| compound | space group | system | theory | result |
|---|---|---|---|---|
| CoNi13Ge2 | P-6m2 | - | r2SCAN | lattice constant a 4.956 Å; lattice constant c 8.145 Å |
| Ta5VSn2 | P-4m2 | point defect Mo_V, substituted fraction x = 1/4 | r2SCAN | lattice constant a 5.263 Å; lattice constant c 5.215 Å; mean distance from the doped site to its 14 nearest neighbours 3.059 Å; change in volume per atom 0.184 % |
| Ra2CaSeO6 | Fm-3m | - | r2SCAN | lattice constant a 8.339 Å; density 7.641 g/cm³; mean distance to the nearest neighbour 2.108 Å; shortest distance between two atoms 1.832 Å |
| rock-salt NbC | Fm-3m | P substituting for C, 1 in 16 | PBEsol | lattice constant a 4.491 Å; mean distance from the doped site to its 6 nearest neighbours 2.418 Å; change in volume per atom 2.927 % |
| Ba2SnBiO6 | Fm-3m | point defect As_Sn, substituted fraction x = 1/4 | r2SCAN | lattice constant a 8.480 Å; mean distance from the doped site to its 6 nearest neighbours 1.886 Å; change in volume per atom -1.159 % |
| Ag4In5 | C2/m | - | PBEsol | lattice constant a 10.58 Å; lattice constant b 3.283 Å; lattice constant c 11.71 Å |
| Fe3GaAl | R-3m | point defect Cd_Al, 25% Cd doping | PBEsol | lattice constant a 4.988 Å; lattice constant c 18.23 Å; mean distance from the doped site to its 9 nearest neighbours 2.737 Å; change in volume per atom 1.344 % |
| RbCdCO3F | No. 188 | K-on-Rb substitution, 1-in-6 replacement | r2SCAN | lattice constant a 5.205 Å; lattice constant c 9.085 Å; mean distance from the doped site to its 9 nearest neighbours 2.894 Å; change in volume per atom -0.951 % |
| Ca7CuPt2O12 | C2 | point defect Bi_Pt, substituted fraction x = 1/4 | r2SCAN | lattice constant a 9.197 Å; lattice constant b 9.511 Å; lattice constant c 6.516 Å; mean distance from the doped site to its 6 nearest neighbours 2.107 Å; change in volume per atom 3.179 % |
| In6GaBi | P4/mmm | point defect Hg_In (next to 4 Ga and 8 In), substituted fraction x = 1/24 | r2SCAN | lattice constant a 4.912 Å; lattice constant c 8.690 Å; mean distance from the doped site to its 12 nearest neighbours 3.263 Å; change in volume per atom -0.269 % |
| V4InC2Sb | P-6m2 | point defect Hg_In, substituted fraction x = 1/4 | r2SCAN | lattice constant a 3.115 Å; lattice constant c 12.81 Å; mean distance from the doped site to its 12 nearest neighbours 3.024 Å; change in volume per atom -0.151 % |
| Lu2ScAlO6 | C2/m | - | r2SCAN | lattice constant a 9.272 Å; lattice constant b 5.365 Å; lattice constant c 5.310 Å |